Computed values

Compound  Space group  Method  Result
intermetallic Cr2RuRh  Cm  r²SCAN  main component Vzz of the EFG tensor at Ru -0.72 ×10²¹ V/m²; Ru-site field-gradient asymmetry parameter 0.48; size of the Ru NMR quadrupolar coupling CQ 8.04 MHz; position of the highest-frequency peak in the ruthenium NQR spectrum 2.31 MHz; main component Vzz of the EFG tensor at Rh -2.44 ×10²¹ V/m²; Rh-site field-gradient asymmetry parameter 0.61
V5FeSi2 (vanadium iron silicide)  P-4m2  r²SCAN  main component Vzz of the EFG tensor at Fe 1.49 ×10²¹ V/m²; Fe-site field-gradient asymmetry parameter 0.00; main component Vzz of the EFG tensor at Si -1.12 ×10²¹ V/m²; Si-site field-gradient asymmetry parameter 0.99
La2NiRu  Amm2  r²SCAN  main component Vzz of the EFG tensor at Ni 4.52 ×10²¹ V/m²; Ni-site field-gradient asymmetry parameter 0.11; size of the Ni NMR quadrupolar coupling CQ 17.7 MHz; position of the highest-frequency peak in the nickel NQR spectrum 8.87 MHz; main component Vzz of the EFG tensor at Ru 3.67 ×10²¹ V/m²; Ru-site field-gradient asymmetry parameter 0.54
BiO8TeY2  Cmmm  r²SCAN  main component Vzz of the EFG tensor at Y -4.38 ×10²¹ V/m²; Y-site field-gradient asymmetry parameter 0.34; main component Vzz of the EFG tensor at Bi -46.9 ×10²¹ V/m²; Bi-site field-gradient asymmetry parameter 0.75; size of the Bi NMR quadrupolar coupling CQ 479 MHz; position of the highest-frequency peak in the bismuth NQR spectrum 76.1 MHz
Cs3Pb2PaO6 (cesium lead protactinium oxide)  P-3m1  r²SCAN  main component Vzz of the EFG tensor at Pb -33.7 ×10²¹ V/m²; Pb-site field-gradient asymmetry parameter 0.00; main component Vzz of the EFG tensor at Pa 3.64 ×10²¹ V/m²; Pa-site field-gradient asymmetry parameter 0.00; main component Vzz of the EFG tensor at O 5.70 ×10²¹ V/m²; O-site field-gradient asymmetry parameter 0.05
C18H6F18N2  P-1  r²SCAN+rVV10  main component Vzz of the EFG tensor at N -10.0 ×10²¹ V/m²; N-site field-gradient asymmetry parameter 0.32; size of the N NMR quadrupolar coupling CQ 4.96 MHz; position of the highest-frequency peak in the nitrogen NQR spectrum 4.11 MHz
RbAgPaSe3 (rubidium silver protactinium selenide)  Cmcm  r²SCAN+rVV10  main component Vzz of the EFG tensor at Rb 1.48 ×10²¹ V/m²; Rb-site field-gradient asymmetry parameter 0.12; size of the Rb NMR quadrupolar coupling CQ 4.78 MHz; position of the highest-frequency peak in the rubidium NQR spectrum 2.40 MHz; main component Vzz of the EFG tensor at Ag -2.89 ×10²¹ V/m²; Ag-site field-gradient asymmetry parameter 0.22
RbCeSeS  R3m  r²SCAN+rVV10  main component Vzz of the EFG tensor at S 0.104 ×10²¹ V/m²; S-site field-gradient asymmetry parameter 0.00; size of the S NMR quadrupolar coupling CQ 0.174 MHz; position of the highest-frequency peak in the sulfur NQR spectrum 0.087 MHz